Computed values

complex of NV⁻ and a side-position Si impurity (10% ²⁹Si) in diamond (0.56% ¹³C) at an applied strain of (−1, −1, 0)% by r²SCAN broken-symmetry total energies -> E$_S$ − E$_T$ 0.16 eV
sodium lead fluoride Na$_2$PbF$_6$ [R-3, no. 148] by r²SCAN+rVV10, averaged at 300 K -> avg. m$_h$* 14.19 m0